compound & space group & system & method & remark & result \\
\hline
ordered Hf$_{0.5}$Zr$_{0.5}$O$_{2}$ & Pc, no. 7 & $\mathrm{C_{O}}$-$\mathrm{Y_{Zr}}$ complex, polar orthorhombic phase, Hf and Zr in alternate (001) planes, charge 0, spin 1/2, on the O site with 2 Hf and 1 Zr at a mean 2.11 Å, about C1 symmetry, nucleus: Hf with 6 O at 2.05 to 2.24 Å and 1 C at 2.17 Å, 2.17 Å from the atom with the most spin & DD-PBE0 on HSE06 geometries & this charge is never the stable one & Voronoi atomic spin population ρ -0.007 electrons \\
m-zirconium dioxide & - & $\mathrm{Cl_{O}}$-$\mathrm{N_{O}}$ complex, charge +1, spin 1/2, on the O site with 3 Zr at a mean 2.09 Å and the O site with 3 Zr at a mean 2.09 Å, about C1 symmetry, nucleus: Zr with 5 O at 2.04 to 2.24 Å, 1 N at 2.16 Å and 1 Cl at 2.63 Å, 2.16 Å from the atom with the most spin & DD-PBE0 on HSE06 geometries & this charge is never the stable one & Voronoi atomic spin population ρ -0.006 electrons \\
4H-silicon carbide & P6$_{3}$mc, no. 186 & $\mathrm{Cl_{C}}$-$\mathrm{P_{C}}$ complex, 4H polytype, charge -1, spin 1/2, on the hexagonal site of C and the quasi-cubic site of C, about C1 symmetry, nucleus: Si with 3 C at 1.83 to 1.84 Å and 1 Cl at 2.38 Å, with the most spin & DFT-HSE06 & probably depends on the cell's size & Voronoi atomic spin population ρ 0.272 electrons; PAW-sphere s spin population of the atom 0.009 electrons; PAW-sphere p spin population of the atom 0.109 electrons; integrated d spin density inside the atomic PAW sphere 0.015 electrons \\
monoclinic hafnia & P2$_{1}$/c, no. 14 & $\mathrm{Ag_{Hf}}$ center, charge +2, spin 1/2, about C1 symmetry, nucleus: Hf with 7 O at 2.02 to 2.24 Å, 2.15 Å from the atom with the most spin & DFT-HSE06 & - & Voronoi atomic spin population ρ -0.011 electrons; PAW-sphere s spin population of the atom -0.001 electrons; PAW-sphere p spin population of the atom -0.001 electrons; integrated d spin density inside the atomic PAW sphere -0.011 electrons \\
zincblende indium phosphide & F$\bar{4}$3m, no. 216 & $\mathrm{S_{P}}$-$\mathrm{V_{In}}$ complex, charge 0, spin 1, about Cs symmetry, nucleus: P with 3 In at 2.52 to 2.53 Å, 3.99 Å from the atom with the most spin & PBEsol on HSE06 geometries & the ground state is unsure & Voronoi atomic spin population ρ 0.103 electrons \\
alpha-quartz silica & - & $\mathrm{Os_{Si}}$ center, charge +2, spin 1, about C2 symmetry, nucleus: Os with 4 O at 1.77 to 1.78 Å, part of the defect and with the most spin & DFT-HSE06 & the ground state is unsure & Voronoi atomic spin population ρ 1.110 electrons; PAW-sphere s spin population of the atom 0.054 electrons; PAW-sphere p spin population of the atom 0.001 electrons; integrated d spin density inside the atomic PAW sphere 1.140 electrons; f component of the site's PAW-sphere spin magnetisation -0.013 electrons \\
hafnon (hafnium silicate) & - & $\mathrm{B_{Si}}$-$\mathrm{Y_{Hf}}$ complex, charge -1, spin 1/2, about Cs symmetry, nucleus: Hf with 8 O at 2.10 to 2.26 Å, 4.19 Å from the atom with the most spin & r2SCAN on HSE06 geometries & - & Voronoi atomic spin population ρ 0.008 electrons \\
theta-Al2O3 & C2/m & vacancy of O next to a vacancy of O, charge +1, spin 1/2, on the O site with 3 Al at a mean 1.83 Å and the O site with 3 Al at a mean 1.79 Å, about C1 symmetry, nucleus: Al with 2 O at 1.78 to 1.81 Å, with the most spin & DFT-HSE06 & this charge is never the stable one & Voronoi atomic spin population ρ 0.290 electrons; PAW-sphere p spin population of the atom 0.055 electrons; integrated d spin density inside the atomic PAW sphere 0.007 electrons \\
rutile tin dioxide & P4$_{2}$/mnm, no. 136 & $\mathrm{F_{O}}$-$\mathrm{Zn_{Sn}}$ complex, charge 0, spin 1/2, about Cs symmetry, nucleus: Sn with 6 O at 2.01 to 2.08 Å, 4.71 Å from the atom with the most spin & PBEsol on HSE06 geometries & - & Voronoi atomic spin population ρ -0.001 electrons \\
alpha-quartz germania & - & $\mathrm{Al_{Ge}}$-$\mathrm{F_{O}}$ complex, charge -1, spin 1/2, about C1 symmetry, nucleus: F with 1 Al at 1.73 Å, part of the defect, 2.29 Å from the atom with the most spin & r2SCAN on HSE06 geometries & this charge is never the stable one & Voronoi atomic spin population ρ 0.117 electrons \\
diamond cubic Si & Fd-3m & Te on Si's site next to interstitial F, charge 0, spin 1/2, about C3v symmetry, nucleus: Si with 4 Si at 2.36 Å, 4.49 Å from the atom with the most spin, mean of 3 alike & PBEsol on HSE06 geometries & the cell is far too small for this state; sensitive to the k-mesh & Voronoi atomic spin population ρ 0.005 electrons \\
rutile titanium dioxide & - & $\mathrm{Pt_{Ti}}$ center, charge -1, spin 1/2, about D2h symmetry, nucleus: Ti with 6 O at 1.88 to 1.99 Å, 3.58 Å from the atom with the most spin, mean of 4 alike & PBEsol on HSE06 geometries & - & Voronoi atomic spin population ρ 0.093 electrons \\
beta-silicon nitride & - & $\mathrm{C_{Si}}$-$\mathrm{Ti_{Si}}$ complex, charge -3, spin 1/2, about C1 symmetry, nucleus: Si with 4 N at 1.70 to 1.76 Å, 2.95 Å from the atom with the most spin & DD-PBE0 on HSE06 geometries & - & Voronoi atomic spin population ρ 0.002 electrons \\
cubic diamond (carbon) & - & $\mathrm{Be_{C}}$-$\mathrm{O_{C}}$ complex, charge -1, spin 1/2, about Cs symmetry, nucleus: C with 4 C at 1.53 to 1.55 Å, 2.32 Å from the atom with the most spin, mean of 2 alike & r2SCAN on HSE06 geometries & - & Voronoi atomic spin population ρ 0.039 electrons \\
hexagonal lanthana & - & $\mathrm{Y_{La}}$ center, charge +1, spin 1/2, about C1 symmetry, nucleus: La with 7 O at 2.32 to 2.80 Å, 2.8 Å from the atom with the most spin & DFT-HSE06 & - & Voronoi atomic spin population ρ -0.004 electrons; integrated d spin density inside the atomic PAW sphere -0.002 electrons \\
germanium-I & - & $\mathrm{Al_{Ge}}$-$\mathrm{N_{Ge}}$ complex, at the measured lattice, charge -1, spin 1/2, about Cs symmetry, nucleus: Ge with 4 Ge at 2.45 Å, 4.06 Å from the atom with the most spin & PBEsol on HSE06 geometries & this charge is never the stable one & Voronoi atomic spin population ρ 0.028 electrons \\
cubic yttria & Ia$\bar{3}$, no. 206 & $\mathrm{Ge_{Y}}$-$\mathrm{Si_{Y}}$ complex, charge +1, spin 1/2, on the Y site with 6 O at a mean 2.28 Å and the Y site with 6 O at a mean 2.28 Å, about C1 symmetry, nucleus: Si with 4 O at 1.66 to 1.69 Å, part of the defect, 3.97 Å from the atom with the most spin & r2SCAN on HSE06 geometries & this charge is never the stable one & Voronoi atomic spin population ρ 0.001 electrons \\
zincblende gallium arsenide & F$\bar{4}$3m, no. 216 & $\mathrm{Ga_{As}}$-$\mathrm{Te_{As}}$ complex, charge 0, spin 1/2, about Cs symmetry, nucleus: Ga with 4 Ga at 2.38 to 2.56 Å, part of the defect and with the most spin & r2SCAN on HSE06 geometries & - & Voronoi atomic spin population ρ 0.231 electrons \\
zinc-blende GaP & F-43m & vacancy of P next to interstitial H, charge -1, spin 1/2, about Cs symmetry, nucleus: P with 4 Ga at 2.35 to 2.42 Å, 5.78 Å from the atom with the most spin, mean of 2 alike & r2SCAN on HSE06 geometries & - & Voronoi atomic spin population ρ 0.030 electrons \\
zincblende Si$_{0.5}$Ge$_{0.5}$ & - & $\mathrm{Co_{Si}}$ center, an ordered alloy, charge 0, spin 1/2, about C3v symmetry, nucleus: Ge with 3 Si at 2.39 to 2.41 Å and 1 Co at 2.40 Å, 2.4 Å from the atom with the most spin, mean of 3 alike & r2SCAN on HSE06 geometries & may be spin-contaminated & Voronoi atomic spin population ρ -0.089 electrons \\